Formula, Space group, Theory, Formation energy per atom [eV atom⁻¹]
CuAuGa2Se4, I-4, DFT (r2SCAN), -0.47
CClN3Sm2, "Cmmm, no. 65", DFT (r2SCAN), -1.56
Ga3Zn, "Cmmm, no. 65", DFT (r2SCAN), 0.13
SrInUBr6, P-31c, r2SCAN+U, -1.75